Simulation summary

The (10-14) surface of PbSnTe2 [R3m] (ending in Sn over Te, from the bulk band edges) was studied in r2SCAN+rVV10, where its electron affinity (EA) equals 3.8 eV.
The (10-1) surface of two-layer pseudowollastonite (calcium metasilicate) (O termination above Ca, from the bulk band edges) was studied in HSE06 hybrid DFT, where its electron affinity (EA) equals 2.0 eV.
a (0001)-oriented B6 Ba2 Cd1 O12 surface [R-3] (Ba termination above 3 O, from the bulk band edges) was studied in r2SCAN meta-GGA, where its electron affinity (EA) equals 0.4 eV.
Within HSE06 hybrid DFT, a (10-3)-oriented As3 Sb1 Te6 surface [P21/m] (a half layer of Te termination above Te, Te and As, from the bulk band edges) is found to have an electron affinity (EA) of 4.2 eV.
Within HSE06 hybrid DFT, a (10-11)-oriented 9R-cesium nickel trifluoride surface (a half layer of CsF termination above Cs, from the bulk band edges) is found to have an electron affinity (EA) of 0.6 eV.
Within r2SCAN meta-GGA, a (001)-oriented B1 Li1 O8 S2 surface [Pc] (a half layer of O termination above a half layer of O and S, from the bulk band edges) is found to have an electron affinity (EA) of 2.6 eV.
Within HSE06 hybrid DFT, a (01-12)-oriented niobium sesquioxide surface [R-3] (NbO (out of NbO2) termination above O (out of NbO2) and NbO, from the bulk band edges) is found to have an electron affinity (EA) of 2.9 eV.
Within HSE06 hybrid DFT, the (11-20) surface of Y2(CN2)3 [R-3c] (ending in CN2 (out of CN4) over 2 N (out of CN4) and 2 C, from the bulk band edges) is found to have an electron affinity (EA) of 2.6 eV.
The (21-30) surface of 8H-ZnS [P63mc] (ending in half a plane of Zn2S2 over Zn3S3, from the bulk band edges) was studied in r2SCAN meta-GGA, where its electron affinity (EA) equals 3.7 eV. Experiment gives ZnS (cubic, F-43m) an electron affinity of 3.9 eV (298 K).
a (01-11)-oriented Cr2 Mo1 O9 Sr3 surface [P-3m1] (Cr2MoO6 termination above Sr3O3, from the bulk band edges) was studied in HSE06 hybrid DFT, where its electron affinity (EA) equals 3.8 eV.
Within r2SCAN meta-GGA, a (01-12)-oriented Cu4 P10 Sn1 surface [R3m] (a half layer of CuP2 termination above Cu2P2, from the bulk band edges) is found to have an electron affinity (EA) of 4.9 eV.
Within HSE06 hybrid DFT, the (01-12) surface of CoSn(BO3)2 [R-3] (ending in half a plane of B2O2 over 2 O, from the bulk band edges) is found to have an electron affinity (EA) of 3.8 eV.
Within r2SCAN meta-GGA, a (001)-oriented As2 Cu1 O7 Sc1 surface [C2] (a half layer of O termination above As, from the bulk band edges) is found to have an electron affinity (EA) of 5.9 eV.
a (0001)-oriented Al2 F9 Sc1 surface [P-3m1] (a half layer of F termination above Al, from the bulk band edges) was studied in r2SCAN meta-GGA, where its electron affinity (EA) equals 4.2 eV.
a (010)-oriented nickel hydrazinium sulfate surface [P-1] (H termination above O, from the bulk band edges) was studied in r2SCAN+U+rVV10, where its electron affinity (EA) equals 2.3 eV.
The (112) surface of potassium tetrafluoroargentate(III) [I4/mcm] (F termination above 2 F, from the bulk band edges) was studied in HSE06 hybrid DFT, where its electron affinity (EA) equals 6.1 eV.